DFT results

1. low-cristobalite SiO$_2$(101) with 4.9 single silanol groups per square nanometre, reaction O-Mn(iPr-amd)* + H2O → O-Mn(OH)* + HiPr-amd (co-reactant's ligand exchange; following O-H* + Mn(iPr-amd)2 → O-Mn(iPr-amd)* + HiPr-amd; the grafted Mn is bonded to one O and one OH of the surface; iPr-amd = N,N'-diisopropylacetamidinato), 1.63 nm² cell: HSE06-D3(BJ)//r²SCAN+rVV10 (remark: not checked against measurements) adsorption energy of the reactant before it reacts (negative values mean binding) -0.78 eV, reaction energy with both reactants and products at infinite separation 0.71 eV, reaction energy at the most stable site found, from separated reactants to separated products 0.58 eV, pre-desorption reaction energy, from separated reactants to adsorbed products -1.03 eV, desorption energy of the gaseous product 1.73 eV
2. H-Ge(110) surface with each top Ge atom singly terminated, etch step (*Ge)(*GeH)2Ge(NH2) + HCl(g) → (*Ge)(*GeH)GeCl(NH2) + *GeH2 (HCl breaking the Ge-Ge chain bond), 1.36 nm² cell: RPBE//r²SCAN+rVV10 (remark: not checked against measurements; a proton is already shared or passed in the adsorbed state) ΔE$_{ads}$ prior to reaction (< 0 when bound) -0.29 eV
3. β-Si3N4(0001) with 6.0 NH2 and 6.0 NH per nm², reaction Ta-N-H* + Ti(NMe2)4 → Ta-N-Ti(NMe2)3* + HNMe2 (next cycle's ligand exchange; following N-H* + TaCl5 → N-TaCl4* + HCl and then N-TaCl4* + NH3 → N-TaCl3(NH2)* + HCl and then N-TaCl3(NH2)* + NH3 → N-TaCl2(NH2)2* + HCl and then N-TaCl2(NH2)2* + NH3 → N-TaCl(NH2)3* + HCl and then N-TaCl(NH2)3* + NH3 → N-Ta(NH2)4* + HCl; the grafted Ta is bonded to one NH of the surface), 1.50 nm² cell: HSE06-D3(BJ)//r²SCAN+rVV10 (remark: not checked against measurements) ΔE$_{ads}$ of the pre-reaction complex (negative when bound) -0.86 eV, reaction energy from separated reactants to separated products at the most favorable site found -0.75 eV
4. otherwise uncovered (110) surface of InSb, reaction PH3(g) + Cl* → PH2* + HCl(g) (exchange with a surface group; the molecule's H atom bonds to the surface group's Cl atom, and the rest of the molecule stays on the surface) at a surface In atom, a neighbouring Sb bears H, 1.80 nm² cell: HSE06-D3(BJ)//r²SCAN+rVV10 (remark: not checked against measurements) adsorption energy of the reactant before it reacts (negative values mean binding) -0.98 eV, reaction energy with both reactants and products at infinite separation 0.89 eV, reaction energy at the most stable site found, from separated reactants to separated products 0.65 eV, pre-desorption reaction energy, from separated reactants to adsorbed products 0.30 eV, desorption energy of the gaseous product 0.59 eV
5. Si(110), with one H on each top Si atom, etch step (*Si)(*SiH)2Si• + NF3(g) → (*Si)(*SiH)2SiF + NF2(g) (the dangling bond taking F from NF3), 1.25 nm² cell: RPBE//r²SCAN+rVV10 (remark: not checked against measurements) ΔE$_{ads}$ prior to reaction (< 0 when bound) 0.07 eV, E$_{rxn}$ (non-interacting products minus non-interacting reactants) -2.98 eV, energy change on forming the adsorbed products from the separated reactants -2.93 eV, desorption energy of the gas-phase product -0.05 eV
6. hydroxylated anatase TiO2(001), with 4.7 terminal OH per nm², reaction O-Ti(NMe2)3* + O3 → O-Ti(NMe2)2(NMeCH2-OOOH)* (oxidant's insertion; following O-H* + Ti(NMe2)4 → O-Ti(NMe2)3* + HNMe2; the grafted Ti is bonded to one O of the surface), 1.28 nm² cell: r²SCAN+rVV10 (remark: not checked against measurements; an electron probably moves on adsorption; the starting surface has a lower form; the surface has already gained unpaired spins) adsorption energy of the reactant before it reacts (negative values mean binding) -1.34 eV